DFT results

Task: estimate the r2SCAN result for non-crystalline silicon aluminum zirconium boron oxynitride (Si0.57Al0.24Zr0.1B0.09O1.427N0.272) (remark: a learned potential made the glass).
Answer: static k value 6.28

Task: estimate the r2SCAN result for melt-quenched amorphous Si-B-Mg-O-N (cation ratio Si:B:Mg = 90:5:5, N/(N+O) = 0.74) (remark: a learned potential made the glass).
Answer: static k value 7.92

Task: estimate the r2SCAN result for non-crystalline silicon calcium oxynitride (Si0.86Ca0.14O1.423N0.291) (remark: a learned potential made the glass).
Answer: static k value 5.93

Task: estimate the r2SCAN result for non-crystalline silicon boron oxynitride (Si0.79B0.21O0.517N0.919) (remark: a learned potential made the glass).
Answer: static k value 6.66

Task: estimate the r2SCAN result for non-crystalline Hf0.66Si0.22Ta0.12O2.06 (remark: a learned potential made the glass).
Answer: static k value 14.8

Task: estimate the r2SCAN result for amorphous In49Sn40Ga11 oxide (remark: a learned potential made the glass).
Answer: static k value 15.6

Q: What does r2SCAN give for non-crystalline Se0.51Ge0.32As0.17 (remark: a learned potential made the glass)?
A: The static k value is 13.5.

Q: What does r2SCAN give for non-crystalline aluminum silicon zirconium boron oxynitride (Al0.43Si0.38Zr0.1B0.09O1.353N0.258) (remark: a learned potential made the glass)?
A: The static k value is 8.06.